DFT results

DFT (PBEsol) run on Zn2Si2P2SbAs (C2) finished: bulk modulus K = 76 GPa
EAM (force field) run on AgPdNi3 (C2/c) finished: bulk modulus K = 131 GPa
PET-OMat-S (machine-learned potential) run on NiCoPd2Ca2P4 (C222) finished: bulk modulus K = 112 GPa
PET-OMAD-S (machine-learned potential) run on Fe3Mn (Pm-3m) finished: bulk modulus K = 289 GPa